DFT results

Task: estimate the r2SCAN+U and HSE06 result for CaCoF₆ in No. 148.
Answer: strongest infrared line 623 cm-1, strongest infrared line's intensity 1010 km/mol, total infrared intensity 2315 km/mol and highest polar longitudinal frequency 706 cm-1

Task: estimate the r2SCAN and HSE06 result for CuAuF₅ in No. 2.
Answer: strongest infrared line 566 cm-1, strongest infrared line's intensity 474 km/mol, total infrared intensity 1483 km/mol and highest polar longitudinal frequency 667 cm-1

Q: What does r2SCAN+rVV10 and r2SCAN give for SbF₄ in No. 14?
A: The strongest infrared line is 357 cm-1, the strongest infrared line's intensity is 121 km/mol, the total infrared intensity is 1451 km/mol and the highest polar longitudinal frequency is 706 cm-1.

Task: estimate the r2SCAN and HSE06 result for YCu₃(OH)₆Cl₃ in No. 164.
Answer: strongest infrared line 3548 cm-1, strongest infrared line's intensity 5218 km/mol, total infrared intensity 11052 km/mol and highest polar longitudinal frequency 3599 cm-1

Task: estimate the r²SCAN result for SrScO(BO3) in Pnma.
Answer: strongest infrared line 1259 cm-1, strongest infrared line's intensity 1317 km/mol, total infrared intensity 6179 km/mol and highest polar longitudinal frequency 1362 cm-1

Q: What does r²SCAN give for CaHfO₃ in No. 74?
A: The strongest infrared line is 276 cm-1, the strongest infrared line's intensity is 934 km/mol, the total infrared intensity is 5492 km/mol and the highest polar longitudinal frequency is 743 cm-1.

Q: What does r²SCAN give for Ba₂CdWO₆ in No. 12?
A: The strongest infrared line is 584 cm-1, the strongest infrared line's intensity is 1492 km/mol, the total infrared intensity is 10553 km/mol and the highest polar longitudinal frequency is 722 cm-1.

Q: What does r2SCAN+rVV10 and PBEsol+U give for BiMnSe2I in C2/m?
A: The strongest infrared line is 102 cm-1, the strongest infrared line's intensity is 403 km/mol, the total infrared intensity is 1459 km/mol and the highest polar longitudinal frequency is 216 cm-1.